Computed values

1. elementary step CH3CH(CH3)OH* → CH3C(CH3)OH* + H* on EtCp-covered Ir(111) (1.9 EtCp nm⁻²), in-plane cell area 1.61 nm²: optB88-vdW//rev-vdW-DF2 (remark: the same calculation in rev-vdW-DF2 missed its lab check on clean surfaces' barriers; it binds differently on the clean surface; the clean surface's cell may differ in width) change in apparent activation energy relative to the clean surface, both measured from the gas phase 0.10 eV
2. reaction Ru(dmpd)2* → Ru(CH3C(CH)CHC(CH2)CH3)(dmpd)* + H* on Ru(0001) precovered with 1.3 dmpd per nm², 1.59 nm² cell, dmpd: 2,4-dimethylpentadienyl: RPBE//rev-vdW-DF2 change in apparent activation energy relative to the clean surface, both measured from the gas phase 0.96 eV
3. reaction Rh(C2H4)2(acac)* → Rh(C2H4)2* + acac* on Rh(211) precovered with 7.9 NH per nm², 1.78 nm² cell, acac: acetylacetonate: optB88-vdW//rev-vdW-DF2 (remark: the same calculation in rev-vdW-DF2 missed its lab check on clean surfaces' barriers; it binds differently on the clean surface) change in apparent activation energy relative to the clean surface, both measured from the gas phase 2.78 eV